Calculated properties

* an isolated pair of neutral Ne and Ir atoms, lowest electronic state found, classical scattering by the repulsive part of the potential, Ir striking Ne at rest, by laboratory energy: scalar-relativistic r2SCAN (remark: not checked against measurements) cross-section for nuclear stopping at an energy of 1053 eV 611 eV Å², cross-section for nuclear stopping at an energy of 3158 eV 1110 eV Å², cross-section for nuclear stopping at an energy of 10525 eV 1930 eV Å², cross-section for nuclear stopping at an energy of 31576 eV 2890 eV Å²